Calculated properties

[DFT (PBE)] MgZnO2 (space group Cm), -0.75% uniaxial strain along [100]: direction-averaged hole mass m_h (harmonic mean) = 0.861 mₑ, E(ε) − E(0) = 0.286 meV atom⁻¹, uniaxial stress σ (positive in tension) = -0.877 GPa
[r²SCAN+rVV10] HfPtS4 (space group P3m1): direction-averaged hole mass m_h (harmonic mean) = 1.213 mₑ
[DFT (PBEsol)] ilmenite-type ZnSnO3 (space group R-3): direction-averaged hole mass m_h (harmonic mean) = 2.678 mₑ
[DFT (PBE)] ZnY2O4 (space group R3m, rhombohedral): direction-averaged hole mass m_h (harmonic mean) = 2.442 mₑ
[DFT (PBE)] WTiO5 (space group Pmma, orthorhombic) (remark: doubtful): direction-averaged hole mass m_h (harmonic mean) = 2.064 mₑ
[DFT (PBE)] Zn3HgS4 (space group P3m1, trigonal): direction-averaged hole mass m_h (harmonic mean) = 0.415 mₑ
[DFT (PBEsol)] Ti2SiGeO8 (space group Imm2, orthorhombic), in the unit cell of Sn2SiGeO8: direction-averaged hole mass m_h (harmonic mean) = 1.781 mₑ
[r2SCAN meta-GGA] HfZrO4 (HZO) (space group Pmmn, orthorhombic), +0.75% isotropic strain within the (001) plane (remark: doubtful): direction-averaged hole mass m_h (harmonic mean) = 1.489 mₑ